Calculated properties

According to MACE-MPA-0 (machine-learned potential), orthorhombic PtIrO4 (Cmmm) (+2% strain along the [100] axis, no transverse cell relaxation) has an elastic strain energy of 4.271 meV atom⁻¹ and an applied uniaxial stress (σ > 0 for tension) of 5.928 GPa.
According to MACE-MPA-0 (machine-learned potential), cubic Lu2Si2O7 (Fd-3m) (-0.5% uniaxial strain parallel to [110]) has an elastic strain energy of 0.223 meV atom⁻¹ and an applied uniaxial stress (σ > 0 for tension) of -1.456 GPa.
According to DFT (PBEsol), ferroelectric NbLiO3 (R3c) (-0.5% biaxial strain parallel to (10-10)) has an elastic strain energy of 0.494 meV atom⁻¹ and an avg. in-plane stress (+ = tension) of -1.263 GPa.
According to Stillinger-Weber (force field), rhombohedral ordered Hg0.2Zn0.8S (R3m) (applied [0001]–[11-20] shear of +3.6%) has an elastic strain energy of 1.837 meV atom⁻¹ and a shear stress component of 0.811 GPa.